First-principles data

r2SCAN+rVV10//rev-vdW-DF2 run on Mo(CH3)F5* → MoF5* + CH3* on Mo(111) (remark: this method puts whole depositions too far uphill) finished: reaction energy (each species adsorbed separately) = -1.02 eV
r2SCAN+rVV10//rev-vdW-DF2 run on SiH3F* → SiH2F* + H* on Si-terminated HfSi(210) (b < c < a) (remark: not checked against measurements) finished: reaction energy (each species adsorbed separately) = 0.17 eV
HSE06-D3(BJ)//r2SCAN+rVV10 run on α-cristobalite SiO2(101) with 4.9 single silanols per nm², reaction O-VO(OiPr)2* + O → O-VO(OiPr)(OCMe2)* + OH (hydrogen abstraction by a radical; following O-H* + VO(OiPr)3 → O-VO(OiPr)2* + iPrOH; the grafted V is bonded to one O of the surface), 1.63 nm² cell (remark: not checked against measurements) finished: reaction energy (from the separated reactants to the separated products) = -1.65 eV
ωB97M-V//r2SCAN+rVV10 run on 3/4-ML Cl-covered GaN(0001) (ML = one Cl per top Ga), ligand transfer Cl* + HCOOH → HCOO* + HCl, which hands HCOO to a top Ga atom (originally bonded to 3 N and 2 Cl), lateral cell area of 1.05 nm² (remark: not checked against measurements; other bonds change too; the polar slab has an unscreened field; the product has a lower form) finished: reaction energy (from the separated reactants to the separated products) = 0.43 eV